{"formula": "CaN2", "sg": "I4/mmm", "case": "Sr substituting for Ca, 1 in 8", "xc": "PET-OMAD-S (machine-learned potential)", "ΔE_sub [eV]": 0.21}
{"formula": "orthorhombic BiCu₃S₃", "sg": "P2₁2₁2₁", "case": "chlorine-on-sulfur substitution (site 2 of 3), substituted fraction x = 1/12", "xc": "GGA-PBEsol", "remark": "doubtful: it includes the strain energy of another functional's geometry", "ΔE_sub [eV]": 0.27}
{"formula": "L12 CdPt₃", "case": "lead-on-cadmium substitution, substituted fraction x = 1/8", "xc": "r²SCAN", "ΔE_sub [eV]": 0.48}
{"formula": "monoclinic potassium lutetium sulfide (KLuS₂)", "sg": "C2/m", "case": "phosphorus-on-sulfur substitution, 1-in-18 doping, with -1.5% equibiaxial strain parallel to (101̄0)", "xc": "GGA-PBEsol", "ΔE_sub [eV]": 3.40}
{"formula": "monoclinic GeSi₅", "sg": "C2/m", "case": "bismuth-on-germanium substitution, substituted fraction x = 1/6", "xc": "GGA-PBEsol", "ΔE_sub [eV]": 1.33}
{"formula": "orthorhombic TaPb₂ScO₆", "sg": "Pmm2", "case": "tin-on-lead substitution, substituted fraction x = 1/8", "xc": "r2SCAN+rVV10", "ΔE_sub [eV]": 0.35}
{"formula": "trigonal ZrTiS₃Se", "sg": "P3m1", "case": "indium-on-zirconium substitution, substituted fraction x = 1/4", "xc": "LDA", "remark": "doubtful: it includes the strain energy of another functional's geometry", "ΔE_sub [eV]": 4.46}
{"formula": "corundum V2O3", "sg": "R-3c", "case": "F substituting for O, 1 in 24", "xc": "AM05", "remark": "doubtful: it includes the strain energy of another functional's geometry", "ΔE_sub [eV]": 0.80}
{"formula": "rhombohedral NbSiC₂", "sg": "R3m", "case": "aluminum-on-silicon substitution, substituted fraction x = 1/7", "xc": "GGA-PBEsol", "ΔE_sub [eV]": -0.14}
{"formula": "trigonal NbTa₂C₃", "sg": "P3̄m1", "case": "vanadium-on-niobium substitution, substituted fraction x = 1/4", "xc": "PET-MAD-S 1.6 (machine-learned potential)", "ΔE_sub [eV]": 0.36}
{"formula": "AlB2-type titanium diboride", "case": "tungsten-on-titanium substitution, substituted fraction x = 1/8", "xc": "GGA-PBEsol", "ΔE_sub [eV]": 2.16}
{"formula": "tetragonal AlGaTi", "sg": "I4̄m2", "case": "nickel-on-aluminum substitution (next to 8 Al and 4 Ti), substituted fraction x = 1/8", "xc": "LDA", "remark": "doubtful: it includes the strain energy of another functional's geometry", "ΔE_sub [eV]": -0.19}